- antiferrodistortive SrTiO3, Ru substitutional on Ti, μ_tot(q = +2) = 2 μB, μ_tot(q = +1) = 3 μB: DFT-HSE06 (remark: depends on the cell's size; may include a distortion of the host itself) configuration coordinate displacement ΔQ for the +2/+1 transition 1.59 amu^½ Å, largest atomic displacement between the +2 and +1 charge states 0.08 angstrom
- amorphous InGaO_x (In/Ga = 1/2), O atom (bonded to 2 In and 1 Ga; 3.40 Å from the defect) at an O vacancy (charge 0; the missing O was bonded to 2 In and 2 Ga; nearest metals In at 1.8 Å, Ga at 2.1 Å, Ga at 2.1 Å, In at 2.6 Å and Ga at 3.3 Å): DFT-r2SCAN (remark: not checked against measurements; a learned potential made the glass; with the core hole its sign may differ) initial-state O 1s binding energy relative to the average for oxygen in the defect-free film 0.02 eV, initial-state O 1s core-level binding energy shift relative to the same atom in the defect-free structure 0.23 eV
- (101) face of alpha-cristobalite SiO2 carrying 4.9 hydroxyls per square nanometre as single silanols, surface O atom (bonded to Si, and to Ru of the adsorbate; 0.4 Å below the adsorbate-free surface's top heavy atom) beside the adsorbed product of the step O-Ru(C5H5)* + HCOOH → O-Ru(O2CH)* + CpH (earlier: RuCp2 binds at O-H and loses Cp as CpH), areal coverage of 0.61 per square nanometer: r2SCAN ΔSCF on r2SCAN+rVV10 geometries (remark: its lab check passed, but had no case like this; the product may have lower forms) O 1s core ionization energy (relative to the vacuum level of the surface with no adsorbate, calibrated using one experimental peak) 536.45 eV, O 1s chemical shift referenced to the substrate's own O 1s line -1.52 eV, O 1s XPS shift due to initial-state effects, measured from the substrate's own peak -0.56 eV, final-state contribution to the O 1s core-level shift relative to the substrate peak -0.96 eV
- monoclinic HfO2 [P21/c], Sc on Hf's site next to a vacancy of O, on the O site with 3 Hf neighbours at a mean 2.08 Å, net spin 1 μB at charge 0 and 0 μB at charge -1, in a metastable form at charge -1: DFT-r2SCAN (remark: the host also self-traps holes; such values missed their lab check) photoluminescence linewidth at 0 K for recombination of a valence-band hole with the defect in charge state -1 0.48 eV